HSE06 hybrid DFT run on SrZrN2 (R-3m) finished: calculated band gap = 1.17 eV
HSE06 hybrid DFT run on Mg2CdN2 (I4/mmm) finished: calculated band gap = 0.41 eV
r2SCAN meta-GGA run on Y3ThP4 (Cmmm) finished: calculated band gap = 0.00 eV
HSE06 hybrid DFT run on Sc2SnTe4 (Pnma) finished: calculated band gap = 1.11 eV
HSEsol run on NaSb (P2_1/c) finished: calculated band gap = 0.91 eV [lab value: band gap = 0.82 eV]
r2SCANh run on pseudobrookite-type Sc2TiO5 finished: calculated band gap = 4.59 eV
HSE06 hybrid DFT run on Li2MgHfS4 (I-4m2) finished: calculated band gap = 1.74 eV
HSE06 hybrid DFT run on Ga3AsTeSe2 (Cm) finished: calculated band gap = 0.82 eV
HSE06 hybrid DFT run on Zn2SiO4 (Pnma) finished: calculated band gap = 4.67 eV [lab value: Zn2SiO4 (willemite, R-3): band gap = 5.4 eV]
r2SCAN meta-GGA run on Na2CuIn3 (Cm) finished: calculated band gap = 0.00 eV
r2SCAN meta-GGA run on GdCuO2 (R-3m) finished: calculated band gap = 2.92 eV
r2SCANh run on CaGa2S4 (Fddd) finished: calculated band gap = 3.88 eV [lab value: band gap = 4.2 eV (orthorhombic)]